Within transition-state theory on rev-vdW-DF2//r2SCAN+rVV10 (no better than guessing on published processes), the initial uptake of tricarbonyl(trimethylenemethane)ruthenium after the inhibitor CF3COOH (100 Pa; a full layer wherever it stays) on bare TiN(100) versus amorphous SiO2 with 4.1 OH per nm² (precursor at 10 Pa) (remark: this method missed its lab check on sticking probabilities; first steps on ideal surfaces, not a film's selectivity; one patch of a glass that a learned potential made; the reference surface relaxed to a lower form; the slab has a lower form; this approach missed its lab check on selectivity; uptake on TiN(100) may be too low) is found to have a log10 of the uptake rate on TiN(100) over that on SiO2 (150 °C) of -68.8.
Within optB88-vdW//rev-vdW-DF2, BHBr2(a) → BHBr(a) + Br(a) on the W(110) facet (remark: the same calculation in rev-vdW-DF2 missed its lab check) is found to have an activation barrier from the adsorbed reactant of 0.06 eV and an energy of the transition state relative to the gas-phase reactant of -2.63 eV.
the reaction Ti(N(CH3)2)* + H* → Ti* + HN(CH3)2* on Si-terminated TiSi(210) (axes b < c < a) was studied in optB88-vdW//rev-vdW-DF2 (remark: the same calculation in rev-vdW-DF2 missed its lab check; the saddle is only one stage's, and another may be higher; DFT didn't follow the whole path), where its activation barrier from the separately adsorbed reactants equals 1.47 eV.
Glide on (0001) with slip vector 1/3[11-20] in hexagonal Al1 N1 Ti2 (P6_3/mmc, #194) (between atomic planes 2.24 Å apart) was studied in r²SCAN (remark: not checked against measurements), where its unstable stacking fault energy (relaxed only along the normal) equals 1767 mJ/m², its fraction of the slip at the energy's maximum (relaxed only along the normal) equals 0.5 and its greatest restoring stress (relaxed only along the normal) equals 18.08 GPa.
The nitrogen-vacancy pair (N_O–V_O) in monoclinic Ga1 In1 O4 Zn1 (P2/m, #10) (Ga and Zn ordered in rows, charge 0, spin 1/2, on the O site with 2 Ga and 2 Zn at a mean 1.99 Å and the O site with 2 Ga and 2 Zn at a mean 2.03 Å, about C1 symmetry, nucleus: N with 2 Ga at 1.86 to 1.92 Å and 2 Zn at 1.98 to 2.00 Å, part of the defect, 3.77 Å from the atom with the most spin) was studied in HSE06 (remark: this charge is never the stable one), where its isotropic ¹⁴N hyperfine coupling a equals 18.6 MHz, its axial ¹⁴N hyperfine coupling b (A∥ = a + 2b) equals 2.78 MHz, its quadrupole coupling eQVzz/h of ¹⁴N equals 1.13 MHz, its field-gradient asymmetry η equals 0.51, its net spin on the atom (in its Voronoi cell) equals 0.056 electrons and its net s spin on the atom (in its PAW sphere) equals 0.007 electrons.
Within r2SCAN ΔSCF on r2SCAN+rVV10 geometries, a Cl atom (in Cl2Si2; bonded to Si; one of 2 alike) of reacted Si2Cl6 (split into Cl2Si2 (on Si and Ti), 3 × Cl (on Ti) and Cl (on Si and Ti)) on clean (001) face of TiSi2 in the C54 structure (coverage 0.64 per nm²) (remark: not checked against measurements; the thin slab distorts; the surface is metastable, as it has a lower form; other products may be lower) is found to have a core-level Cl 2p3/2 binding-energy shift (relative to Cl bonded to Si in gaseous Si2Cl6, after adding the adsorbate-free surface's work function) of -3.90 eV, an initial-state part of the Cl 2p3/2 shift (relative to Cl bonded to Si in gaseous Si2Cl6, after adding the adsorbate-free surface's work function) of -1.56 eV and a final-state (screening) part of the Cl 2p3/2 shift (relative to Cl bonded to Si in gaseous Si2Cl6, after adding the adsorbate-free surface's work function) of -2.34 eV.
Within rev-vdW-DF2, the reaction Ir(Me-amd)* → Ir* + Me-amd* on Si-terminated IrSi(011) (axes b < a < c) (Me-amd: N,N'-dimethylacetamidinate) is found to have a Ir-N distance in the transition state (breaking bond) of 3.33 Å, a magnitude of the transition state's imaginary frequency (rigid slab) of 73 cm-1, a net Bader charge on the adsorbate in the transition state of -1.50 e and a zero-point correction to the forward barrier of -0.02 eV.
the reaction AlH3(N(CH3)3)* → AlH3* + N(CH3)3* on Al-terminated θ-CuAl2(001) precovered with 1.1 acac per nm² (1.83 nm² cell, acac: acetylacetonate) was studied in optB88-vdW//rev-vdW-DF2 (remark: the same calculation in rev-vdW-DF2 missed its lab check on clean surfaces' barriers; only an estimate, as no saddle converged; the clean surface's cell may differ in width), where its energy of the transition state less that on the clean surface, both relative to the gas equals 0.25 eV.
Within r2SCAN+rVV10, (3-aminopropyl)triethoxysilane adsorbed on clean (100)-oriented TiN surface (1.16 nm² cell) (remark: not checked against measurements; crowded by its periodic images) is found to have a molecular adsorption energy (negative if bound) of -2.99 eV.
the reaction AlClI3* → AlI3* + Cl* on Al-terminated γ-TiAl(110) was studied in harmonic transition-state theory on RPBE//rev-vdW-DF2 (remark: a bond is so stretched that an adsorbate may be little more than its pieces; the saddle has no imaginary mode on a rigid slab; a reactant or product has no intact minimum; further bonds break past the saddle), where its log10 of the forward rate constant in s⁻¹ (200 °C) equals 12.1, its log10 of the forward rate constant in s⁻¹ (300 °C) equals 12.1 and its log10 of the forward rate constant in s⁻¹ (400 °C) equals 12.1.
Within BEEF-vdW on rescaled rev-vdW-DF2 geometries, one F atom filling a monovacancy 5.2 Å beneath the Mo(111) surface (F relaxes off the site) (remark: the same calculation in rev-vdW-DF2 missed its lab check on pure metals) is found to have a substitution energy (F taken from gaseous HF minus ½ H2, Mo returned to solid Mo) of 3.92 eV.
the gas-phase reaction Al(CH3CH(CH2)CH3)I2 → Al(CH3)I2 + CH3CHCH2 was studied in ωB97M(2)//PBE0-D3(BJ) (remark: not checked against measurements), where its reaction enthalpy at 298 K equals 84.1 kJ/mol.
Ca5Pd2 (C2/c) (r2SCAN structure, axes b < c < a) was studied in LAK, where its product ρλ of resistivity and mean free path (constant mean free path, from the conductivity's mean over directions) equals 25.9 ×10⁻¹⁶ Ω m².
H2 adsorbed on amorphous SiO2 with 4.1 OH per square nanometre, following O-H* + MoOF4 → O-MoOF3* + HF (1.45 nm² cell) was studied in ωB97M-V//r2SCAN+rVV10 (remark: not checked against measurements; one patch of a glass that a learned potential made; the slab has a lower form), where its molecular adsorption energy (negative if bound) equals -0.11 eV.
Within r2SCAN-D4//ωB97X-D3(BJ), cleavage of the B(NH2)2–NH2 bond in gas-phase B(NH2)3 (remark: not checked against measurements) is found to have a bond dissociation energy at 0 K of 5.01 eV.
Gold replacing gallium in β-Ga2O3 (C2/m, #12) (in its lowest form at each charge) was studied in r²SCAN (remark: not checked against measurements), where its lowest principal value of the elastic dipole (positive if it expands the crystal) (charge +2, Fermi level at the valence band top) equals 2.4 eV, its middle principal value of the elastic dipole (positive if it expands the crystal) (charge +2, Fermi level at the valence band top) equals 6.7 eV and its highest principal value of the elastic dipole (positive if it expands the crystal) (charge +2, Fermi level at the valence band top) equals 7.2 eV.
The reaction Si-N + HCl → Si-Cl + H-N of one molecule with one Si-N bond in hydrogenated amorphous silicon carbon nitride (SiCN:H) with 39 at.% H (model composition Si36N22C28H54) (mean over 3 typical bonds) was studied in r2SCAN on r2SCAN+rVV10 geometries (remark: the same calculation in r2SCAN+rVV10 missed its lab check on reaction energies; the glass is a bond-switching model; many such bonds gave no path), where its reaction energy (from the free gas and the empty glass, negative if favourable) equals -0.35 eV.
Within r2SCAN + transition-state theory with r2SCAN vibrations, the Co adatom on Si-terminated fluorite CoSi2(311) (ideal cut, lowest-energy termination) (remark: this method missed its lab check on pure metals' adatoms; its lowest form is Si vacancy plus Si adatom plus Co adatom; the vibrations may not be converged with the k-points; the vibrations' electronic state is unsure; this ideal face wouldn't be stable in equilibrium) is found to have a log10 of the defect's own diffusion coefficient in cm²/s at 300 °C (along [0-11]) of -12.9, a log10 of the surface mass-transport diffusivity δD in cm³/s at 100 °C (along [0-11], stoichiometric crystal) of -34.9, a log10 of the surface mass-transport diffusivity δD in cm³/s at 300 °C (along [0-11], stoichiometric crystal) of -26.8 and a log10 of the surface mass-transport diffusivity δD in cm³/s at 400 °C (along [0-11], stoichiometric crystal) of -24.5.
cleavage of the In(OH)2–OH bond in gas-phase In(OH)3 was studied in r2SCAN-D4//ωB97X-D3(BJ) (remark: not checked against measurements), where its bond dissociation energy at 0 K equals 3.32 eV.
Within PBE0-D3(BJ), gaseous AlMe2(Me-amd) (Me-amd: N,N'-dimethylacetamidinato) is found to have a Al-C distance (centre to ligand) of 1.963 Å, a shortest Al-N distance (centre to ligand) of 1.939 Å, a longest Al-N distance (centre to ligand) of 1.943 Å, an intrinsic atomic orbital charge on the central Al of 1.16 e and a Bader charge on the central Al of 2.39 e.
SiCl2CH3* decomposition to CH3* + SiCl2* on an Si-terminated PtSi(011) slab with axes labelled so that b < a < c was studied in r2SCAN+rVV10//rev-vdW-DF2 (remark: not checked against measurements), where its reaction energy (each species adsorbed separately) equals -0.24 eV.
The Cu interstitial at a (110) APB in cubic C1 Si1 (F-43m, #216) (after sliding sideways from the ideal structure, charge +1) was studied in HSE06 on r2SCAN geometries (remark: not checked against measurements; the reference site may not be converged), where its segregation energy (on the lowest site in the fault, negative if bound) equals 0.159 eV and its segregation energy (on the lowest site near the fault, negative if bound) equals -0.029 eV.
cubic Ir (Fm-3m, #225) (in shear on (111) along [-1-12], other stresses relaxed) was studied in PBEsol, where its true shear stress (at 1.4% shear strain) equals 3.09 GPa, its true shear stress (at 3.5% shear strain) equals 7.83 GPa, its true shear stress (at 7% shear strain) equals 15.6 GPa, its true shear stress (at 10.5% shear strain) equals 22.6 GPa and its true shear stress (at 14% shear strain) equals 28.1 GPa.
Within ωB97X-D3(BJ), gaseous SiH2(AsH3) (name: (arsine)dihydridosilicon) is found to have a Hirshfeld charge on the Si atom of -0.08 e, a Hirshfeld charge on each lone H on the central Si of -0.10 e and a Hirshfeld charge on the arsine ligand of 0.29 e.
Within DD-r2SCAN, the aluminum-carbon pair (Al_Si–C_i) in Si (in its lowest form at each charge) is found to have a relaxation volume (charge -1, Fermi level at the valence band top) of 12.0 Å³, a relaxation volume (charge -1, Fermi level at the conduction band bottom) of 14.7 Å³, a slope of the formation energy with tensile biaxial strain in the (001) plane (charge -1, Fermi level at the valence band top, minimum over orientations) of -182 meV/%, a slope of the formation energy with tensile biaxial strain in the (001) plane (charge -1, Fermi level at the valence band top, maximum over orientations) of 83 meV/%, a slope of the formation energy with tensile strain under uniaxial stress along [110] (charge -1, Fermi level at the valence band top, minimum over orientations) of -126 meV/% and a slope of the formation energy with tensile strain under uniaxial stress along [110] (charge -1, Fermi level at the valence band top, maximum over orientations) of 97 meV/%.
A freestanding 0.55-nm-thick (0001)-oriented thin film of hexagonal Pd2 Si1 (P-62m, #189) (3 atomic layers, both faces Pd/Si-terminated and cut 1.75 Å above the next Pd/Si layer) was studied in PBEsol on rescaled r2SCAN geometries (remark: this method missed its lab check on elements' work functions), where its work function equals 4.62 eV.
Within ωB97X-D3(BJ), gaseous AsOI⁺ (doublet, cation of: iodooxoarsenic) is found to have a Hirshfeld charge on the As atom of 0.74 e, a Hirshfeld charge on the O atom of -0.21 e, a Hirshfeld charge on the I atom of 0.47 e, a Hirshfeld spin population on the As atom of 0.00, a Hirshfeld spin population on the O atom of 0.01 and a Hirshfeld spin population on the I atom of 0.98.
Within harmonic transition-state theory on optB88-vdW//rev-vdW-DF2, the reaction cyclo[CCHCHCH(O)CHCH]* → cyclo[CCCHCH(O)CHCH]* + H* on Ru(10-15) (remark: the same calculation in rev-vdW-DF2 missed its lab check on barriers) is found to have a log10 of the forward rate constant in s⁻¹ (200 °C) of 5.9, a log10 of the forward rate constant in s⁻¹ (300 °C) of 7.2, a log10 of the forward rate constant in s⁻¹ (400 °C) of 8.1 and a log10 of the backward rate constant in s⁻¹ (300 °C, per site at unit coverages) of 6.0.
the aqueous conversion of [NbO(C4H4O6)(OH)2]⁻ (distorted octahedral, singlet, ligand bound by 1 alcohol OH and 2 carboxyl O, protonated at alcohol O and coordinated alcohol O) to [NbO(C4H4O6)(OH)2]⁻ (octahedral, singlet, ligand bound by 1 alcohol O and 2 carboxyl O, protonated at alcohol O and carboxyl O) (ligand, in any protonation state: L-tartrate) was studied in LC-ωPBE-D3(BJ)/SMD//B3LYP-D4 with no outer waters (remark: not checked against measurements), where its standard Gibbs energy change at 25 °C equals 1.3 kJ/mol.
polar Pca2₁ ZrO2 with cation-site Ta and anion-site N fractions of 6.25% and 3.12% respectively (stress-free, one quasi-random Zr30Ta2O62N2 cell, single domain, axis 1 the long one and 3 along the polarization as counted from fluorite) was studied in r²SCAN (remark: not checked against measurements), where its elastic constant C44 equals 86 GPa, its elastic constant C55 equals 82 GPa and its elastic constant C66 equals 119 GPa.
SiH2F* on Rh(111) was studied in rev-vdW-DF2 (remark: some starts fell apart, so it may be short-lived), where its net Bader charge on the adsorbate equals 0.28 e, its work function change on adsorption (one adsorbate per 1.01 nm²) equals 0.10 eV and its highest harmonic wavenumber of the adsorbate equals 2108 cm-1.
An In atom (bonded to 6 O; 3.92 Å from the defect) at an O vacancy holding one H (charge +1; as H on metal; the missing O was bonded to 4 In; nearest metals In at 1.9 Å, In at 2.2 Å, In at 2.3 Å, In at 2.5 Å and In at 3.7 Å) in amorphous In2O3 was studied in r²SCAN (remark: such values missed their lab check, which had only other elements; a learned potential made the glass), where its quadrupole coupling C_Q of ¹¹⁵In equals -136 MHz and its field-gradient asymmetry η equals 0.53.